low-density non-crystalline InGaZnO4 (mass density 5.24 g/cm³), O atom (bonded to 1 In and 3 Zn at 2.05 to 2.07 Å), defect-free, quenched sample 1 by r2SCAN meta-GGA (remark: such values missed their lab check; a learned potential made the glass) → quadrupole coupling C_Q of ¹⁷O 2.63 MHz, field-gradient asymmetry η 0.54
a-In2O3, O atom (bonded to 3 In at 2.08 to 2.18 Å), defect-free, quenched sample 2 by LAK on r2SCAN geometries (remark: such values missed their lab check; a learned potential made the glass) → quadrupole coupling C_Q of ¹⁷O 2.71 MHz